Calculated properties

- the reaction CH3NCCH2* → CH2CNCH2* + H* on Al/Cu-terminated η2-CuAl(001) (axes b < c < a): RPBE//rev-vdW-DF2 (remark: the barrier may be too low, as DFT didn't follow the whole path) activation energy from the adsorbed reactant 1.66 eV, transition-state energy relative to the gas-phase reactant -0.15 eV
- breakdown of Co(CH₂CHCH₂)(CO)₂ already adsorbed on Co/Si-terminated CoSi₂(110) into Co(CH₂CHCH₂)(CO)* and CO*: rev-vdW-DF2 (remark: this method missed its lab check; the saddle is mainly another motion than the bond's breaking) activation energy from the adsorbed reactant 0.55 eV